When Cu2InSn3 [P-6m2] is calculated with mBEEF, the density of states within about 0.2 eV of the Fermi energy is 0.398 states/eV per atom.